First-principles data

Formula	Space group	System	Theory	Result
MoTa4CN4	No. 5	-	r²SCAN	density ρ 13.76 g/cm^3; cohesive energy 7.51 eV/atom; DOS(EF) 0.046 per eV per atom
chalcopyrite GaAlAs2	I-42d	-	r²SCAN	ε_elec from r2SCAN 9.65
HfPdF8	No. 12	-	r²SCAN+rVV10	calculated band gap Eg 1.10 eV
CaInP12ON21	P21/m	-	r²SCAN+rVV10	shear modulus 107 GPa; elastic modulus (E) 265 GPa
La4Rh7Ga6	Im-3m	-	r²SCAN	calculated band gap Eg 0.00 eV
In2ScTe4	No. 65	-	r²SCAN	compression modulus 37 GPa
Rh3Ni7Ca2	No. 191	face: (0 0 1), element: Rh	r²SCAN	minimum surface energy among terminations of the (001) plane 1.04 J m⁻²; electron work function ϕ of the (001) facet in its energetically favoured termination 1.91 eV; percentage of Rh in a plan view of the (001) surface 64 %
V2Ba4O8Te	No. 9	-	r²SCAN	density ρ 4.71 g/cm^3; cohesive energy 5.79 eV/atom